According to DFT (PBEsol), a neutral Bi vacancy in BaPd4Bi2 [P42/mnm] (28-atom cell) has an electronic density of states near the Fermi level (within about 0.4 eV) of 0.571 states/eV per atom.
According to LDA (VWN), a neutral Mn interstitial in MnPd5As [P4/mmm] (28-atom cell) has an electronic density of states near the Fermi level (within about 0.4 eV) of 0.336 states/eV per atom, a spin polarization P close to the Fermi level of 25.89 %, a total spin moment per cell of 23.17 μ_B and a maximum local spin moment of 3.980 μ_B.
At the DFT (PBEsol) level, titanium on the niobium site (Ti_Nb) in AlNbO5Sr [C2/c] (sublattice concentration 1/4) shows a substitution energy of 1.67 eV.
At the SevenNet-0 (machine-learned potential) level, indium on the tin site (In_Sn) in Pb6S7SeSn2 [Pmmm] (sublattice concentration 1/4) shows a substitution energy of -0.06 eV.